Computed values

Compound; System; Method; Remark; Electric quadrupole interaction constant C_Q(⁶⁷Zn) [MHz]; EFG tensor asymmetry
InGaZnO₄ with an amorphous structure; "Zn atom (bonded to 5 O; 3.97 Å from the defect) at interstitial H (charge -1; as H on metal; nearest metals Ga at 1.6 Å, Ga at 2.6 Å, In at 2.7 Å, Zn at 2.9 Å and Ga at 3.0 Å)"; r²SCAN; "such values missed their lab check; a learned potential made the glass; usually not the lowest form at this charge"; -24.8; 0.51